HSE06+D3(BJ) gives Sb4S2TeSe3 [Pm] (remark: doubtful: it includes the strain energy of another functional's geometry) an energy of mixing from Sb2STe2 and Sb2SSe2 in the R-3m structure of 1.398 meV/atom.